Relaxed structures from a DFT study of interstitial H near the interface of Al2O3 on In0.5Ga0.5As(110)

They can include metastable forms and reference structures, such as a clean host or a free molecule. Learned potentials proposed many of the starting structures, and made any amorphous part.

A periodic cell (Al60As54Ga30H5In24O90, charge +1), relaxed in HSE06:
263
Lattice="11.849 0 0 0 12.4576 0 0.4713 -0.3127 30.4117" pbc="T T T"
As 1.668 4.133 0.137
As 1.64 8.228 0.178
As 7.364 8.259 0.174
As 1.651 12.442 0.299
As 7.822 4.131 0.417
Ga 3.109 6.193 0.477
Ga 9.084 1.898 0.625
Ga 8.903 6.449 0.642
Ga 8.952 10.022 0.713
Ga 2.744 10.298 0.802
As 7.76 12.274 0.828
Ga 2.783 2.103 0.852
H 8.585 12.289 2.102
In 0.243 4.123 2.336
In 0.284 8.214 2.413
In 6.132 4.166 2.475
As 10.46 6.19 2.536
In 6.073 8.209 2.453
In 0.19 12.358 2.473
As 10.508 2.028 2.612
As 4.482 2.117 2.618
As 4.459 6.163 2.57
As 10.473 10.243 2.627
As 4.428 10.257 2.595
In 5.859 12.397 2.681
Ga 9.007 2.031 4.615
As 1.71 4.112 4.561
As 7.674 4.114 4.595
Ga 3.157 6.137 4.646
Ga 9.068 6.178 4.608
As 1.759 8.195 4.594
As 7.67 8.234 4.553
Ga 9.016 10.316 4.636
As 1.76 12.39 4.606
Ga 3.089 2.057 4.681
Ga 3.072 10.279 4.658
As 7.615 12.402 4.657
In 11.921 -0.03 6.584
In 0.134 4.106 6.644
In 0.13 8.24 6.622
As 4.473 2.032 6.748
As 10.36 2.047 6.693
In 6.102 4.092 6.697
As 4.491 6.152 6.721
As 10.388 6.173 6.708
In 6.13 8.191 6.656
As 4.542 10.3 6.661
As 10.39 10.32 6.698
In 6.091 -0.028 6.784
Ga 3.414 9.845 8.749
As 7.687 -0.047 8.835
As 1.484 0.326 8.784
Ga 9.039 2.038 8.805
Ga 3.132 2.178 8.825
As 1.681 4.147 8.774
As 7.665 4.098 8.801
Ga 3.108 6.144 8.769
Ga 9.044 6.17 8.801
As 1.676 8.172 8.754
As 7.678 8.243 8.772
Ga 9.037 10.326 8.773
H 2.427 11.575 8.821
As 4.481 6.155 10.817
As 4.541 10.302 10.834
As 10.377 10.327 10.841
In 6.073 -0.015 10.893
As 4.455 2.03 10.91
As 10.349 2.068 10.915
In 6.082 4.087 10.894
In 11.993 4.104 10.912
As 10.395 6.175 10.89
In 6.114 8.192 10.876
In 11.986 8.258 10.899
In 11.908 -0.016 10.977
As 1.771 -0.092 12.944
Ga 3.135 6.158 12.882
As 1.766 8.236 12.923
Ga 3.147 10.297 12.881
Ga 8.925 10.358 12.859
As 7.591 -0.01 13.013
Ga 3.126 2.007 13.03
Ga 8.972 2.047 12.995
As 1.772 4.088 12.963
As 7.607 4.122 13.018
Ga 9.019 6.167 12.973
As 7.64 8.226 12.979
In 11.862 -0.113 14.898
As 10.277 10.295 14.864
As 4.597 10.392 14.862
As 10.463 2.046 14.983
As 4.392 6.164 14.992
As 10.444 6.169 15.008
In 11.943 8.324 14.953
In 6.011 4.091 15.13
In 12.046 4.098 15.053
In 6.011 8.214 15.056
As 4.464 2.005 15.159
In 6.236 0.002 15.309
Ga 2.615 6.457 16.7
Ga 3.041 10.314 16.73
As 1.642 -0.084 16.916
Ga 8.92 10.273 16.935
Ga 2.807 2.047 17.033
As 7.913 3.844 16.978
Ga 9.013 6.034 17.022
As 1.393 8.5 17.141
As 7.575 8.08 17.177
Ga 9.589 1.775 17.311
As 1.493 4.263 17.327
As 7.807 -0.011 17.434
H 4.013 10.43 17.976
H 7.116 3.997 18.255
O 3.581 6.636 18.338
O 10.32 9.989 18.294
O 10.797 2.82 18.457
O 3.388 1.457 18.901
O 9.956 5.544 18.858
O 10.469 0.484 19.022
O 4.973 4.062 19.147
Al 11.319 4.434 19.1
Al 10.967 11.342 19.216
Al 2.092 0.139 19.291
Al 3.789 5.285 19.416
Al 3.85 7.847 19.584
Al 7.026 8.444 19.625
O 5.151 9.025 19.582
Al 9.725 9.103 19.73
O 8.035 9.872 19.691
O 0.779 11.181 19.727
O 8.747 7.66 19.873
Al 11.159 1.818 19.961
Al 4.011 2.684 20.001
O 6.253 11.565 20.073
O 2.766 4.086 20.235
O 3.185 11.268 20.238
O 1.096 1.359 20.272
Al 8.983 6.028 20.258
O 2.279 8.362 20.343
Al 4.842 10.611 20.335
O 5.923 2.296 20.424
Al 6.227 4.013 20.409
O 0.697 5.701 20.413
O 7.334 5.382 20.54
O 4.511 6.503 20.53
Al 1.867 10.103 20.53
O 10.926 3.602 20.738
O 11.269 8.537 20.668
Al 6.299 0.672 20.77
O 10.057 10.739 20.766
Al 8.075 11.193 20.775
Al 0.771 7.392 20.9
O 8.03 0.519 21.113
O 6.682 7.946 21.395
Al 1.646 4.616 21.495
Al 5.924 6.32 21.612
O 10.654 1.187 21.682
O 3.532 2.144 21.679
Al 1.843 1.787 21.799
O 5.429 4.503 21.922
O 9.813 5.928 21.872
Al 11.166 9.944 21.977
O 5.219 0.408 22.081
O 1.174 9.959 22.149
O 4.96 10.183 22.106
Al 8.999 1.402 22.232
Al 10.197 4.195 22.244
O 7.739 10.48 22.403
O 1.124 3.202 22.521
O 8.732 3.134 22.608
Al 6.436 9.252 22.552
O 2.606 5.439 22.719
O 0.555 7.076 22.708
O 1.399 0.503 22.962
Al 4.804 1.968 23
Al 10.617 7.148 23.002
Al 11.453 0.418 23.055
O 5.179 6.589 23.178
O 10.412 8.876 23.185
Al 4.74 11.601 23.241
Al 4.303 5.027 23.339
O 11.026 11.238 23.296
O 8.926 0.431 23.71
O 11.119 4.382 23.72
Al 1.946 9.663 23.714
O 2.872 8.181 23.829
O 6.432 1.961 23.889
Al 1.948 6.619 23.915
O 4.26 3.414 24.046
Al 7.938 11.385 23.958
Al 7.581 3.291 24.111
O 3.186 10.897 24.131
O 4.074 0.732 24.164
O 6.116 8.728 24.181
O 6.237 11.682 24.191
Al 0.452 2.991 24.297
O 11.165 1.557 24.362
Al 4.507 7.647 24.402
Al 2.331 0.564 24.486
O 10.11 6.705 24.62
Al 10.703 10.039 24.599
O 6.919 4.744 24.656
O 3.577 6.026 24.907
O 0.68 9.686 24.911
O 2.046 2.236 24.962
O 8.855 10.275 24.957
Al 9.493 1.276 25.221
Al 5.984 0.665 25.268
O 8.805 2.909 25.348
Al 11.22 5.333 25.258
O 0.89 6.395 25.387
Al 3.68 2.786 25.577
O 12.075 3.838 25.854
Al 6.536 8.497 25.896
O 2.04 -0.2 26.038
O 7.702 0.459 25.951
Al 3.307 11.026 25.968
O 7.509 7.003 26.069
Al 9.257 7.024 26.148
O 4.804 8.168 26.122
O 5.001 1.799 26.339
Al 6.835 5.301 26.284
O 4.912 11.462 26.307
O 10.76 10.312 26.377
Al 3.767 5.611 26.637
O 2.98 3.986 26.734
O 10.182 5.642 26.753
O 2.507 9.71 26.819
Al 0.643 9.944 26.765
Al 8.967 10.091 26.779
O 10.072 1.405 26.871
O 7.121 9.808 26.916
Al 8.965 3.039 27.149
O 5.356 5.43 27.07
Al 1.169 6.813 27.132
Al 1.31 3.666 27.242
O 9.435 8.362 27.274
O 2.884 6.961 27.43
O 7.71 4.293 27.48
Al 3.723 8.564 27.507
O 12.14 8.272 27.577
Al 7.903 0.33 27.712
Al 5.741 10.724 27.682
Al 1.748 0.321 27.808
O 0.932 1.975 27.815
O 0.73 5.265 27.942
O 0.49 11.46 27.954
O 9.058 11.459 27.971
Al 4.949 1.198 28.079
O 3.378 0.551 28.249
Al 11.073 1.85 28.225
O 6.27 -0.135 28.292
O 8.029 1.976 28.267
O 10.388 3.498 28.304
Al 10.844 5.2 28.333
O 4.724 9.575 28.477
Al 10.652 8.246 28.603
Al 6.938 3.302 28.846
Al 10.71 11.474 28.76
O 5.422 2.549 29.034
O 10.502 6.596 29.338
O 10.686 0.704 29.488
O 10.573 9.806 29.474
H 4.667 5.894 29.751

A periodic cell (Al60As54Ga30H5In24O90, charge +1), relaxed in HSE06:
263
Lattice="11.849 0 0 0 12.4576 0 0.4713 -0.3127 30.4117" pbc="T T T"
As 1.666 4.132 0.134
As 1.639 8.228 0.179
As 7.362 8.261 0.172
As 1.649 12.439 0.299
As 7.82 4.133 0.417
Ga 3.108 6.192 0.476
Ga 9.08 1.899 0.625
Ga 8.902 6.452 0.642
Ga 8.953 10.021 0.712
Ga 2.745 10.296 0.804
As 7.759 12.275 0.828
Ga 2.777 2.101 0.853
H 8.584 12.289 2.101
In 0.232 4.13 2.328
In 0.291 8.22 2.42
In 6.07 8.207 2.45
In 6.132 4.165 2.476
As 10.459 6.201 2.536
In 0.188 12.36 2.472
As 10.507 2.029 2.611
As 4.479 2.117 2.62
As 4.457 6.162 2.569
As 10.47 10.243 2.628
As 4.428 10.257 2.595
In 5.857 12.397 2.681
As 1.709 4.136 4.549
Ga 9.023 2.011 4.624
As 7.697 4.106 4.584
Ga 3.156 6.165 4.646
Ga 9.067 6.186 4.608
As 1.758 8.219 4.603
As 7.643 8.225 4.563
Ga 8.993 10.296 4.624
As 1.758 12.403 4.605
Ga 3.066 2.078 4.669
Ga 3.093 10.302 4.673
As 7.612 12.396 4.657
In 0.131 4.092 6.621
In 0.132 8.227 6.643
In 11.915 12.373 6.581
As 4.514 2.05 6.711
As 10.386 2.018 6.707
In 6.135 4.132 6.679
As 4.491 6.164 6.721
As 10.389 6.161 6.707
In 6.095 8.233 6.675
As 4.496 10.314 6.707
As 10.359 10.288 6.68
In 6.088 -0.064 6.783
As 7.687 -0.052 8.833
H 2.436 0.774 8.751
Ga 9.045 2.025 8.803
Ga 3.396 2.495 8.832
As 7.676 4.093 8.799
As 1.664 4.173 8.775
Ga 3.109 6.193 8.768
Ga 9.045 6.17 8.801
As 1.69 8.197 8.754
As 7.67 8.237 8.771
Ga 3.141 10.173 8.754
Ga 9.032 10.314 8.772
As 1.488 12.024 8.772
As 4.483 6.168 10.817
As 4.499 10.318 10.792
In 6.073 -0.051 10.891
As 10.382 2.032 10.894
In 6.117 4.129 10.91
In 11.993 4.089 10.934
As 10.396 6.162 10.89
In 6.083 8.234 10.857
In 11.989 8.242 10.877
As 10.352 10.296 10.855
In 11.918 -0.073 10.971
As 4.502 2.046 10.951
As 1.776 -0.08 12.945
Ga 3.137 6.185 12.882
As 1.77 8.261 12.911
Ga 3.174 10.32 12.865
Ga 8.908 10.339 12.868
As 7.59 -0.015 13.012
Ga 3.105 2.029 13.049
Ga 8.994 2.025 12.981
As 1.773 4.112 12.974
As 7.635 4.113 13.027
Ga 9.021 6.175 12.973
As 7.617 8.218 12.967
In 11.864 -0.11 14.897
In 11.955 8.33 14.945
As 10.279 10.295 14.862
As 4.599 10.391 14.866
As 10.464 2.047 14.982
As 4.394 6.162 14.991
As 10.444 6.181 15.009
In 6.016 4.089 15.128
In 12.038 4.106 15.059
In 6.012 8.212 15.058
As 4.466 2.005 15.161
In 6.238 -0.002 15.31
Ga 2.616 6.455 16.7
Ga 3.044 10.314 16.732
As 1.642 -0.086 16.916
Ga 8.925 10.272 16.933
Ga 2.805 2.046 17.034
As 7.917 3.846 16.976
Ga 9.014 6.037 17.023
As 1.395 8.499 17.139
As 7.576 8.081 17.177
Ga 9.589 1.774 17.311
As 1.492 4.263 17.329
As 7.809 -0.013 17.434
H 4.012 10.434 17.982
H 7.117 3.996 18.252
O 3.581 6.633 18.338
O 10.321 9.986 18.295
O 10.797 2.817 18.456
O 3.388 1.455 18.902
O 9.957 5.542 18.858
O 10.469 0.481 19.024
O 4.974 4.059 19.147
Al 11.319 4.431 19.1
Al 10.968 11.339 19.218
Al 2.092 0.136 19.292
Al 3.79 5.282 19.417
Al 3.85 7.844 19.585
Al 7.027 8.441 19.627
O 5.151 9.022 19.584
Al 9.725 9.101 19.73
O 8.035 9.869 19.692
O 0.78 11.178 19.728
O 8.748 7.657 19.874
Al 11.159 1.816 19.962
Al 4.011 2.681 20.001
O 6.253 11.562 20.074
O 2.766 4.084 20.235
O 3.185 11.267 20.241
O 1.096 1.357 20.273
Al 8.984 6.025 20.258
O 2.279 8.359 20.344
Al 4.843 10.608 20.336
O 5.923 2.293 20.423
Al 6.228 4.01 20.41
O 0.696 5.698 20.414
O 7.334 5.378 20.54
O 4.512 6.5 20.53
Al 1.868 10.1 20.532
O 10.926 3.599 20.738
O 11.269 8.534 20.669
Al 6.299 0.669 20.771
O 10.058 10.735 20.767
Al 8.075 11.19 20.776
Al 0.772 7.389 20.901
O 8.03 0.516 21.114
O 6.683 7.942 21.396
Al 1.646 4.613 21.496
Al 5.924 6.317 21.613
O 10.654 1.184 21.683
O 3.533 2.141 21.68
Al 1.843 1.784 21.8
O 5.43 4.499 21.922
O 9.814 5.925 21.872
Al 11.166 9.941 21.978
O 5.22 0.405 22.082
O 1.174 9.956 22.15
O 4.961 10.18 22.107
Al 8.999 1.399 22.233
Al 10.197 4.192 22.244
O 7.739 10.477 22.404
O 1.125 3.199 22.522
O 8.731 3.131 22.609
Al 6.437 9.25 22.553
O 2.606 5.436 22.719
O 0.555 7.073 22.708
O 1.399 0.5 22.963
Al 4.804 1.965 23.001
Al 10.617 7.145 23.002
Al 11.453 0.415 23.056
O 5.18 6.585 23.178
O 10.412 8.873 23.185
Al 4.74 11.599 23.241
Al 4.303 5.024 23.339
O 11.026 11.235 23.296
O 8.926 0.428 23.711
O 11.119 4.379 23.721
Al 1.946 9.66 23.715
O 2.872 8.178 23.829
O 6.431 1.958 23.89
Al 1.948 6.615 23.915
O 4.259 3.411 24.047
Al 7.937 11.382 23.958
Al 7.58 3.288 24.112
O 3.186 10.893 24.131
O 4.074 0.729 24.164
O 6.115 8.725 24.182
O 6.237 11.679 24.192
Al 0.452 2.988 24.297
O 11.164 1.554 24.362
Al 4.507 7.644 24.402
Al 2.331 0.561 24.487
O 10.11 6.702 24.62
Al 10.703 10.036 24.599
O 6.919 4.741 24.656
O 3.576 6.023 24.908
O 0.68 9.683 24.912
O 2.046 2.233 24.962
O 8.854 10.272 24.957
Al 9.493 1.273 25.222
Al 5.984 0.661 25.27
O 8.804 2.906 25.349
Al 11.22 5.331 25.259
O 0.89 6.392 25.387
Al 3.679 2.783 25.578
O 12.075 3.835 25.854
Al 6.536 8.494 25.897
O 2.04 -0.203 26.039
O 7.701 0.456 25.951
Al 3.308 11.024 25.968
O 7.509 7 26.069
Al 9.257 7.021 26.148
O 4.804 8.165 26.122
O 5 1.796 26.34
Al 6.834 5.299 26.284
O 4.912 11.461 26.308
O 10.76 10.31 26.377
Al 3.766 5.608 26.637
O 2.979 3.984 26.735
O 10.181 5.639 26.753
O 2.507 9.707 26.819
Al 0.642 9.942 26.765
Al 8.967 10.089 26.779
O 10.072 1.402 26.872
O 7.12 9.806 26.916
Al 8.965 3.037 27.149
O 5.356 5.428 27.07
Al 1.169 6.811 27.133
Al 1.309 3.663 27.243
O 9.435 8.36 27.274
O 2.884 6.958 27.43
O 7.71 4.29 27.481
Al 3.722 8.561 27.508
O 12.14 8.269 27.577
Al 7.903 0.328 27.713
Al 5.741 10.722 27.682
Al 1.748 0.318 27.809
O 0.931 1.972 27.815
O 0.73 5.263 27.942
O 0.489 11.457 27.954
O 9.057 11.457 27.972
Al 4.948 1.196 28.08
O 3.377 0.548 28.25
Al 11.073 1.848 28.226
O 6.27 -0.138 28.293
O 8.028 1.973 28.267
O 10.387 3.495 28.305
Al 10.844 5.197 28.333
O 4.723 9.571 28.477
Al 10.652 8.244 28.603
Al 6.937 3.3 28.846
Al 10.709 11.473 28.76
O 5.421 2.546 29.035
O 10.502 6.594 29.338
O 10.685 0.702 29.489
O 10.573 9.804 29.473
H 4.665 5.888 29.75

A periodic cell (Al60As54Ga30H5In24O90, net moment 1 μB), relaxed in HSE06:
263
Lattice="11.849 0 0 0 12.4576 0 0.4713 -0.3127 30.4117" pbc="T T T"
As 1.711 4.138 0.112
As 1.628 8.202 0.149
As 7.388 8.26 0.167
As 1.651 0.007 0.262
As 7.83 4.15 0.43
Ga 3.14 6.201 0.464
Ga 9.098 1.924 0.633
Ga 2.788 10.294 0.615
Ga 8.927 6.459 0.653
Ga 8.962 10.035 0.714
Ga 2.813 2.104 0.834
As 7.779 12.293 0.809
H 8.608 12.31 2.08
In 0.288 4.125 2.315
In 0.308 8.214 2.413
In 6.085 8.201 2.446
As 4.438 10.254 2.417
In 6.141 4.155 2.499
As 10.497 6.176 2.522
In 0.2 12.358 2.454
As 10.543 2.044 2.595
As 4.49 2.1 2.618
As 4.465 6.157 2.574
As 10.489 10.239 2.618
In 5.878 12.38 2.678
As 7.711 8.185 4.523
Ga 3.086 10.287 4.478
As 7.677 -0.045 4.614
Ga 9.063 2.019 4.612
As 1.705 4.096 4.569
As 7.683 4.083 4.617
Ga 3.143 6.133 4.647
Ga 9.098 6.137 4.592
As 1.759 8.202 4.602
Ga 9.028 10.292 4.633
As 1.74 12.372 4.599
Ga 3.079 2.029 4.677
As 4.801 10.295 6.204
In 6.156 8.118 6.615
In 6.139 0.005 6.715
As 10.384 1.97 6.72
In 0.12 4.059 6.666
In 6.057 4.057 6.703
As 4.457 6.133 6.735
As 10.386 6.141 6.71
In 0.128 8.223 6.664
As 10.372 10.293 6.706
In 0.138 12.353 6.691
As 4.434 1.988 6.759
H 3.881 10.266 7.658
As 1.64 -0.078 8.841
Ga 3.04 1.975 8.839
Ga 9.01 1.964 8.814
As 1.677 4.048 8.783
As 7.637 4.036 8.796
Ga 3.052 6.123 8.79
Ga 9.002 6.123 8.793
As 1.634 8.167 8.807
As 7.627 8.202 8.78
Ga 8.999 10.28 8.776
As 7.621 12.351 8.853
Ga 2.915 10.268 9.072
As 4.442 6.095 10.821
In 5.992 -0.097 10.929
In 11.917 -0.099 10.927
As 4.4 1.962 10.911
As 10.316 1.968 10.934
In 6.023 4.011 10.871
In 11.944 4.021 10.893
As 10.321 6.083 10.901
In 6.018 8.173 10.865
In 11.899 8.171 10.88
As 10.322 10.271 10.859
As 4.443 10.255 10.984
Ga 3.082 6.101 12.873
Ga 8.904 6.056 12.944
As 1.717 8.18 12.902
Ga 8.863 10.293 12.865
Ga 3.074 1.937 13.027
Ga 8.927 1.943 13.013
As 1.725 4.025 12.958
As 7.526 4.004 13.013
As 7.571 8.155 12.969
Ga 3.129 10.244 13.05
As 1.728 12.298 12.975
As 7.51 -0.098 13.053
In 11.798 8.166 14.821
As 10.246 10.23 14.851
In 11.854 12.266 14.934
As 10.442 1.962 14.999
In 12.005 4.027 15.048
As 10.322 6.032 14.963
As 4.342 6.096 14.987
In 5.96 4.023 15.141
In 5.996 8.126 15.085
As 4.497 10.257 15.124
As 4.425 1.929 15.159
In 6.171 -0.086 15.375
Ga 2.542 6.341 16.674
Ga 2.74 9.941 16.81
Ga 8.937 10.247 16.937
Ga 2.803 1.955 17.032
As 7.878 3.809 16.987
Ga 8.977 6.003 17.038
As 1.658 12.225 16.982
As 1.054 8.195 17.096
As 7.576 8.057 17.203
Ga 9.554 1.764 17.309
As 1.461 4.156 17.329
As 7.807 -0.05 17.452
H 7.105 3.894 18.285
O 3.54 6.675 18.267
H 3.447 9.506 18.273
O 10.352 10.005 18.302
O 10.737 2.825 18.467
O 3.4 1.48 18.914
O 9.941 5.549 18.856
O 10.489 0.491 19.027
O 4.97 4.129 19.127
Al 11.298 4.431 19.082
Al 11.01 11.358 19.215
Al 2.113 0.158 19.325
Al 3.81 5.388 19.409
Al 3.849 8.015 19.392
Al 7.055 8.494 19.649
O 5.252 9.114 19.608
Al 9.752 9.142 19.747
O 8.07 9.917 19.703
O 0.807 11.203 19.781
O 8.777 7.702 19.885
Al 11.162 1.834 19.958
Al 4.007 2.755 19.98
O 6.286 11.625 20.103
O 2.789 4.167 20.224
O 3.239 11.292 20.233
O 1.108 1.394 20.273
Al 8.992 6.067 20.26
O 2.282 8.39 20.327
O 5.928 2.364 20.433
Al 6.226 4.084 20.384
O 0.697 5.743 20.422
O 4.548 6.656 20.424
Al 4.899 10.654 20.407
O 7.34 5.437 20.528
Al 1.918 10.122 20.546
O 10.952 3.627 20.734
O 11.286 8.575 20.69
Al 6.322 0.74 20.78
O 10.087 10.78 20.776
Al 8.104 11.249 20.774
Al 0.796 7.433 20.891
O 8.054 0.583 21.117
O 6.733 7.999 21.425
Al 1.66 4.669 21.486
Al 5.894 6.412 21.57
O 10.676 1.221 21.684
O 3.542 2.196 21.661
Al 1.855 1.832 21.798
O 5.396 4.599 21.874
O 9.836 5.966 21.871
Al 11.199 9.985 21.982
O 5.24 0.46 22.09
Al 9.027 1.455 22.236
Al 10.237 4.241 22.236
O 1.209 9.997 22.162
O 4.993 10.236 22.165
O 7.761 10.54 22.413
O 1.147 3.25 22.517
O 8.768 3.188 22.608
Al 6.475 9.294 22.581
O 2.615 5.493 22.716
O 0.577 7.127 22.713
O 1.421 0.544 22.959
Al 4.813 2.026 22.98
Al 10.64 7.194 22.998
Al 11.477 0.457 23.056
O 5.166 6.664 23.149
O 10.43 8.922 23.193
Al 4.312 5.09 23.323
O 11.05 11.279 23.305
Al 4.767 11.668 23.279
O 8.951 0.483 23.714
O 11.149 4.424 23.719
Al 1.965 9.715 23.729
O 6.466 2.039 23.864
Al 1.964 6.673 23.914
O 2.892 8.237 23.859
O 4.283 3.47 24.027
Al 7.967 11.436 23.963
Al 7.628 3.362 24.1
O 3.183 10.975 24.143
O 4.094 0.8 24.162
O 6.146 8.769 24.208
O 6.272 11.765 24.216
Al 0.483 3.032 24.294
O 11.19 1.603 24.357
Al 4.528 7.695 24.414
Al 2.353 0.584 24.488
O 6.944 4.801 24.649
O 10.136 6.743 24.618
Al 10.72 10.078 24.605
O 2.07 2.267 24.948
O 3.606 6.068 24.904
O 0.697 9.73 24.921
O 8.866 10.322 24.968
Al 6.071 0.786 25.235
Al 9.526 1.331 25.222
O 8.837 2.966 25.346
Al 11.25 5.371 25.258
O 0.916 6.434 25.391
Al 3.703 2.815 25.553
O 12.107 3.875 25.852
Al 6.558 8.529 25.92
O 7.748 0.536 25.951
Al 3.302 11.06 25.994
O 2.047 -0.157 26.052
O 7.534 7.036 26.078
Al 9.283 7.054 26.149
O 4.828 8.199 26.144
O 5.044 1.841 26.32
Al 6.859 5.338 26.286
O 4.913 11.419 26.319
O 10.771 10.336 26.38
Al 3.79 5.641 26.63
O 3.008 4.013 26.72
O 10.208 5.671 26.75
O 2.513 9.733 26.836
Al 0.651 9.972 26.775
Al 8.986 10.119 26.79
O 10.105 1.457 26.868
O 7.141 9.832 26.948
O 5.379 5.459 27.065
Al 1.192 6.846 27.141
Al 8.994 3.078 27.153
Al 1.341 3.695 27.245
O 9.455 8.39 27.278
O 2.908 6.988 27.429
O 7.734 4.327 27.481
Al 3.736 8.594 27.523
O 12.152 8.299 27.576
Al 7.927 0.368 27.715
Al 5.748 10.743 27.7
Al 1.766 0.349 27.842
O 0.956 2.008 27.819
O 0.757 5.294 27.941
O 0.5 11.483 27.954
O 9.079 11.498 27.967
Al 4.979 1.232 28.061
O 3.413 0.581 28.22
Al 11.099 1.887 28.233
O 6.29 -0.104 28.274
O 8.056 2.012 28.268
O 10.412 3.534 28.311
Al 10.872 5.231 28.333
O 4.723 9.601 28.523
Al 10.67 8.27 28.611
Al 10.726 11.505 28.771
Al 6.963 3.336 28.852
O 5.446 2.581 29.016
O 10.525 6.62 29.336
O 10.707 0.735 29.485
O 10.588 9.834 29.471
H 4.71 5.914 29.749
